Q: What does PET-OMAD-S (machine-learned potential) give for Y<sub>4</sub>C<sub>2</sub>SSe (space group P-6m2, hexagonal)?
A: The formation enthalpy is -1.28 eV per atom.

In experiments on MgSe (zinc blende, F-43m), the band gap is 4.05 eV (300 K).
Q: What does DFT (PBEsol) give for MgSe (space group P4<sub>2</sub>/mnm, tetragonal)?
A: The computed smallest valence-to-conduction band gap at the same k-point is 2.507 eV.

Task: estimate the DFT (r2SCAN) result for MgY2F8 (space group C2/m).
Answer: mean atomic volume 12.9 A^3/atom

Task: estimate the LDA (VWN)+SOC result for Pt<sub>2</sub>CdCu (space group P4/mmm, tetragonal).
Answer: D(E) averaged from about 0.2 eV below to about 0.2 eV above E<sub>F</sub> 0.457 states/eV per atom and avg. Fermi velocity v<sub>F</sub> 6.245 10⁵ m/s

Q: What does PET-OMat-S (machine-learned potential) give for PbHgSSe (space group P3m1, trigonal)?
A: The mean atomic volume is 29.5 A^3/atom.

Task: estimate the PET-MAD-S 1.6+D3(BJ) (machine-learned potential) result for HgPbCl<sub>6</sub> (space group R-3, rhombohedral).
Answer: incompressibility 29 GPa

Task: estimate the DFT (r2SCAN) result for In4BiSb3 (space group I4mm).
Answer: a-axis length 6.804 Å, unit-cell edge length c 10.53 Å, density ρ 7.041 g/cc, avg. NN distance r<sub>NN</sub> 2.995 Å, distance from antimony to the closest atom in its first coordination shell 2.983 Å and maximum first-shell bond length around antimony 2.993 Å

Q: What does SevenNet-l3i5 (machine-learned potential) give for La3PS2 (space group Immm) (remark: without LO-TO splitting)?
A: The top zone-centre optical mode is 276 1/cm.